First-principles data

zirconium scandium aluminum arsenide ZrSc5AlAs2 in Amm2, No. 38
functional: DFT (r2SCAN)
density of states within about 0.2 eV of the Fermi energy: 1.047 states/eV per atom

intermetallic TiNb4 in C2/m, No. 12
functional: vdW-DF2
density of states within about 0.2 eV of the Fermi energy: 1.634 states/eV per atom